DFT results

formula & space group & system & method & density of states within about 0.2 eV of the Fermi level [states/eV per atom] & mean Fermi velocity [10⁵ m/s] \\
\hline
cadmium germanium diarsenide & R3m & under 12 GPa & PBE+D3(BJ) & 0.271 & 4.712 \\